r2SCAN+rVV10 run on monoclinic K3S6TbY2 [C2/m] finished: electron effective mass = 0.56 electron masses
DFT (r2SCAN) run on monoclinic Al11CaFe [C2/m] finished: magnetic moment = 0.00 μB per atom
DFT (r2SCAN) run on hexagonal AlC2Mn3 [P6_3/mmc] finished: formation energy = -0.10 eV per atom
DFT (r2SCAN) run on tetragonal CSc2SnTi [P4/mmm] finished: log moment slope with log volume = 2.34, hydrostatic bulk modulus = 115 GPa